{"formula": "K₂CrCl₄ (potassium tetrachlorochromate(II))", "sg": "#139", "xc": "DFT-r2SCAN", "crystallographic density D_x [g/cc]": 2.38, "cohesive energy [eV per atom]": 3.38}
{"formula": "Ni₃In₂Pb", "sg": "#191", "xc": "DFT-r2SCAN", "crystallographic density D_x [g/cc]": 9.71, "decomposition energy ΔE_d (compound minus competing phases) [meV per atom]": 21, "cohesive energy [eV per atom]": 3.72, "DOS(E_F) [per eV per atom]": 0.63}
{"formula": "Fe₂P₂O₇ (iron(II) pyrophosphate)", "sg": "#31", "xc": "r2SCAN+U", "crystallographic density D_x [g/cc]": 2.64, "decomposition energy ΔE_d (compound minus competing phases) [meV per atom]": 81}
{"formula": "CsGa₄As₃Se₂", "sg": "#115", "xc": "r2SCAN+rVV10", "crystallographic density D_x [g/cc]": 5.23, "cohesive energy [eV per atom]": 3.45}
{"formula": "ThFe12", "sg": "I4/mmm", "xc": "DFT-r2SCAN", "crystallographic density D_x [g/cc]": 8.55, "decomposition energy ΔE_d (compound minus competing phases) [meV per atom]": 21, "cohesive energy [eV per atom]": 4.74, "DOS(E_F) [per eV per atom]": 0.52}
{"formula": "Ba4MnO5", "sg": "P-1", "xc": "r2SCAN+U", "crystallographic density D_x [g/cc]": 5.88, "decomposition energy ΔE_d (compound minus competing phases) [meV per atom]": 37}
{"formula": "Y₆NiZn₂", "sg": "#71", "xc": "DFT-r2SCAN", "crystallographic density D_x [g/cc]": 5.17, "decomposition energy ΔE_d (compound minus competing phases) [meV per atom]": 24, "cohesive energy [eV per atom]": 3.84, "DOS(E_F) [per eV per atom]": 0.76}
{"formula": "Rh2Sb", "sg": "Fm-3m", "xc": "DFT-r2SCAN", "crystallographic density D_x [g/cc]": 10.08, "cohesive energy [eV per atom]": 4.82, "DOS(E_F) [per eV per atom]": 0.40}
{"formula": "Lu₂BiS₃Cl₃", "sg": "#59", "xc": "r2SCAN+D4", "crystallographic density D_x [g/cc]": 5.29, "decomposition energy ΔE_d (compound minus competing phases) [meV per atom]": 51}
{"formula": "K₅Ni₂O₆", "sg": "#5", "xc": "DFT-r2SCAN", "crystallographic density D_x [g/cc]": 2.75, "decomposition energy ΔE_d (compound minus competing phases) [meV per atom]": 79, "cohesive energy [eV per atom]": 3.61}
{"formula": "LiF3", "sg": "I-4m2", "xc": "DFT-PBE", "crystallographic density D_x [g/cc]": 2.17, "decomposition energy ΔE_d (compound minus competing phases) [meV per atom]": 78, "cohesive energy [eV per atom]": 2.67}
{"formula": "RbSn", "sg": "#15", "xc": "DFT-PBE", "crystallographic density D_x [g/cc]": 3.72, "decomposition energy ΔE_d (compound minus competing phases) [meV per atom]": 6, "cohesive energy [eV per atom]": 2.26}